DFT results

InAlP2 (P-4m2), interstitial Mo, with the pure elements as reservoirs by r2SCAN with HSE06 band edges (remark: a lower state may be missing; not checked against measurements) -> formation energy with Fermi level in mid gap 3.51 eV, most stable charge with Fermi level in mid gap 1 e